First-principles data

* AlN, substitutional silicon on the aluminum site next to substitutional hafnium on the aluminum site, charge +1, spin 1/2, about C1 symmetry, nucleus: Al with 4 N at 1.86 to 1.94 Å, 2.94 Å from the atom with the most spin: PBEsol on HSE06 geometries (remark: sensitive to the k-mesh) ²⁷Al quadrupolar coupling constant 5.98 MHz, Voronoi atomic spin population ρ 0.057 electrons
* α-Al2O3, substitutional niobium on the aluminum site, charge 0, spin 1, about C3 symmetry, nucleus: Al with 6 O at 1.84 to 2.01 Å, 2.78 Å from the atom with the most spin: HSE ²⁷Al quadrupolar coupling constant 3.49 MHz, ηQ 0.00, Voronoi atomic spin population ρ 0.001 electrons